First-principles data

When an O atom (bonded to 1 In and 2 Zn; 2.90 Å from the defect) at an O vacancy holding one H (charge -1; as H on metal; the missing O was bonded to 1 In, 1 Ga and 2 Zn; nearest metals Ga at 1.9 Å, Zn at 2.1 Å, In at 2.3 Å, Ga at 2.4 Å and Zn at 2.5 Å) in amorphous InGaZnO4 generated with a cooling rate of 270 K/ps is calculated with r²SCAN (remark: such values missed their lab check; a learned potential made the glass; metals trap two of the electrons, and in HSE06 such forms are almost never as stable as charge +1), the quadrupole coupling C_Q of ¹⁷O is 2.52 MHz and the field-gradient asymmetry η is 0.73.